Computed values

Crystal & Case & Theory & Nuclear quadrupole coupling constant C_Q of ⁷³Ge [MHz] & η & Atomic spin population (Voronoi partitioning) [electrons] & N_s↑ − N_s↓ in the atom's PAW sphere [electrons] & Integrated p spin density inside the atomic PAW sphere [electrons] \\
\hline
rutile germanium(IV) oxide & vanadium substitutional on Ge, charge 0, spin 1/2, about D2h symmetry, nucleus: Ge with 6 O at 1.87 to 1.92 Å, 2.89 Å from the atom with the most spin, mean of 2 alike & HSE06 hybrid DFT & -19.0 & 0.89 & 0.009 & 0.007 & 0.004 \\